LDA predicts that a neutral Sb_Al center (site 3 of 6) in Al6AsSb5 (space group Cm) (supercell of 48 atoms) has a theoretical largest energy gap near the Fermi level of 0.314 eV and a theoretical electronic gap between occupied and empty levels of 0.220 eV.
r2SCAN gives a neutral Sb vacancy (site 3 of 3) in GaAl5As3Sb3 (space group Cm) (24-atom cell) (remark: doubtful: the moment doesn't fit the electron count, so bands are partly filled on this k-mesh) a total spin magnetic moment of the cell of 0.777 μ_B and a largest local spin magnetic moment μ_spin of 0.066 μ_B.
PET-OMat-S (machine-learned potential) gives the (110) facet of PtGaAl4 (space group I4_1/amd) (6.3 Å slab) an E_surf of 1.1 J/m².
r2SCAN predicts that the (10-10) facet of MnCuGa (space group P-62m) (8.1 Å slab) has a work function φ of 4.4 eV.
PBEsol predicts that KLi2F3 (space group I4/mmm) has a cell volume per atom of 11 Å³ per atom.
PBEsol gives the (110) facet of In5S7 (space group C2/m) (3.6 Å slab) a density of states within about 0.2 eV of the Fermi energy of 0.385 states/eV per atom.
HSE06 predicts that a neutral vanadium-on-iridium antisite defect (next to 10 Ir and 2 V) in VIr7 (space group Fm-3m) (supercell of 32 atoms) has a density of states within about 0.4 eV of the Fermi energy of 0.640 states/eV per atom.
PBEsol predicts that Rb2Cs2Au8As3P (space group C222) has a formation energy from the elements of -0.3 eV atom⁻¹.